AlSb2Se2Cl4 [P-1]
functional: r²SCAN+rVV10
ΔE(VB1–VB2): 0.73 eV

Fe3Ni4 [Immm]
functional: r²SCAN
interband contribution to ε2 at 0.5 eV: 30
interband contribution to ε2 at 0.75 eV: 17
interband contribution to ε2 at 1 eV: 16
interband contribution to ε2 at 1.25 eV: 20
interband contribution to ε2 at 1.5 eV: 26
interband contribution to ε2 at 2 eV: 27

Sb2C4O5F12 [C2/c]
functional: r²SCAN+rVV10
2p-projected electron count per O site in the occupied bands: 4.7
occupied O 2p band center relative to the valence band maximum: -2.92 eV
2p-projected electron count per F site in the occupied bands: 5.4
occupied F 2p band center relative to the valence band maximum: -2.80 eV

C12H16ClN [P2_1]
functional: r²SCAN+rVV10
V/N: 9.9 Å^3/atom